DFT results

theta-alumina, nitrogen–hydrogen complex (N_O–H_i), charge -1, spin 1/2, on the O site with 3 Al at a mean 1.83 Å, about Cs symmetry, nucleus: H with 1 N at 1.09 Å, part of the defect and with the most spin
functional: DFT-HSE06
remark: this charge is never the stable one
eigenvalue of A(¹H) closest to zero: -33.0 MHz
¹H principal hyperfine coupling constant (intermediate in magnitude): -37.0 MHz
largest-magnitude principal value of the ¹H hyperfine tensor: 66.5 MHz

o-hafnium oxide [Pca2_1], nitrogen–hydrogen complex (N_O–H_i), charge +1, spin 1/2, on the O site with 3 Hf at a mean 2.10 Å, about C1 symmetry, nucleus: H with 1 N at 1.02 Å and 1 Hf at 2.56 Å, part of the defect, 1.02 Å from the atom with the most spin
functional: DFT-HSE06
remark: this charge is never the stable one; the electron may be partly the host's own
eigenvalue of A(¹H) closest to zero: 14.7 MHz
¹H principal hyperfine coupling constant (intermediate in magnitude): -39.1 MHz
largest-magnitude principal value of the ¹H hyperfine tensor: -72.7 MHz